DFT results

Crystal	Space group	Case	Method	Theoretical bandgap [eV]	observed
BeSnPAs	Cc	-	B3PW91	1.80	-
c-BAs	-	+5.4% shear deformation between [110] and [001]	DFT-LDA	0.72	unstrained BAs (zincblende, F-43m): band gap = 1.82 eV
ZnCdSn$_2$P$_2$As$_2$	C2	-	HSE06 hybrid DFT	0.87	-
CdZn3SeTeS2	Amm2	-	HSE06 hybrid DFT	1.71	-
Ga$_3$AlPN$_3$	Pm	-	HSE06 hybrid DFT	0.74	-
Hf2TiVN	P4/mmm	-	DFT (PBEsol)	0.00	-
MgAg$_2$Cu	I4/mmm	biaxially strained by +2.4% in the (110) plane	HSE06 hybrid DFT	0.00	-
Ga4Se3S5	P1	-2.4% biaxial strain in the (001) plane	HSE06 hybrid DFT	1.92	-
Cd$_2$Ge$_2$AsP$_3$	C2	under uniaxial strain of +2% in the [100] direction, other dimensions fixed	r2SCAN meta-GGA	0.80	-
HfSnSe2Te2	P-3m1	-3.6% uniaxial strain along [0001]	HSE12s	0.00	-
BaMg2S3	P-3m1	-	HSE06 hybrid DFT	2.60	-
Mg2ZrCu4Ge	P4/mmm	-	DFT (PBEsol)	0.00	-
Au$_3$SiF$_7$	Cm	constrained to the Ag$_3$SiF$_7$ lattice	DFT (PBEsol)	0.00	-
MgCd4SeTe4	Imm2	-	HLE17	1.58	-
Ba$_4$Zn$_3$HgAs$_4$	P1	constrained to the Ca$_4$Zn$_3$HgAs$_4$ lattice	PBE0	1.41	-
Ba$_2$ZnNAs	P2$_1$/m	-	DD-RSH-CAM	1.49	-